First-principles data

With DFT (PBEsol), we obtain for Al1 Ga2 N1 P2 (space group #156) (-0.5% biaxial strain in the (11-20) plane) an average volume per atom of 17 Å³/atom.
With DFT-LDA, we obtain for Cd2ZnF6 (space group Immm) an electron effective mass of 0.36 m₀.
Calculations on VRuO4 (space group Cmmm) (-2.4% uniaxial strain along [001]) with DFT (r2SCAN) (remark: doubtful: it includes the strain energy of another functional's geometry) yield an E_strain of 3.741 meV/atom.
Calculations on ZrPbS (space group P4/nmm) (-1.5% biaxial strain in the (001) plane) with r2SCAN+rVV10 yield a density of states at the Fermi energy of 0.340 states/eV per atom.
With DFT (PBE), we obtain for ordered NaMnAs0.5Sb0.5 (space group #99) a computed Eg of 0.2 eV.
Calculations on β-copper(I) tetraiodomercurate(II) with DFT (r2SCAN) yield a B0 of 20 GPa.
Calculations on C1 N3 Nb2 V2 (space group #44) with DFT (r2SCAN) yield an average volume per atom of 10 Å³/atom.
With PBE+D4, we obtain for B1 In1 P2 (space group #115) (+3% biaxial strain in the (001) plane) an E_strain of 15.27 meV/atom and an average in-plane normal stress (+ tensile, − compressive) of 4.475 GPa.
With BLYP, we obtain for ordered In0.5Al1.5O3 (space group #8) (-1.6% biaxial strain in the (001) plane) a computed Eg of 3.5 eV.
With r2SCAN+D3(BJ), we obtain for Ag1 Ba1 Na1 Se4 Sn1 (space group #5) (at 2 GPa) a lowest ω_opt(Γ) (< 0 if imaginary) of 29.37 1/cm, a mean high-frequency relative permittivity of 6.205 and a directionally averaged long-wavelength refractive index of 2.491.
With PBE0@PBE, we obtain for a sheet of ordered HfSe1.5S0.5 (+1.6% uniaxial strain along a shortest lattice vector, other dimensions held) an EA of 4.4 eV.
Calculations on Mo1 N4 Nb2 Zr1 (space group #8) (+3% biaxial strain in the (100) plane, other dimensions held) with DFT (r2SCAN) yield an electronic density of states near the Fermi level (within about 0.2 eV) of 0.247 states/eV per atom, an E_strain of 34.72 meV/atom and an average in-plane normal stress (+ tensile, − compressive) of 16.12 GPa.